Simulation summary

Formula & Symmetry & Functional & Result \\
\hline
trigonal AlCrUO₆ & P3̄1c & r2SCAN+U shifted to the HSE06 gap & refractive index at 589 nm (across c) 2.39; refractive index at 589 nm (along c) 2.45 \\
trigonal BaRuPoO₆ & P312 & r2SCAN shifted to the HSE06 gap & refractive index at 589 nm (across c) 1.64; refractive index at 589 nm (along c) 2.36 \\
trigonal KCuZrCl₆ & P3̄1c & r2SCAN+rVV10 shifted to the HSE06 gap & refractive index at 589 nm (across c) 2.00; refractive index at 589 nm (along c) 1.80 \\
monoclinic CsLuP₂O₇ & P2₁/c & r2SCAN shifted to the HSE06 gap & refractive index at 589 nm (at 23° from a) 1.60; refractive index at 589 nm (along b) 1.62; refractive index at 589 nm (at 37° from c) 1.62 \\